Simulation summary

[TASK] hexagonal SrNiO3 [P63/mmc], at 9 GPa: hole mass (harmonic mean over directions) = 3.487 m_e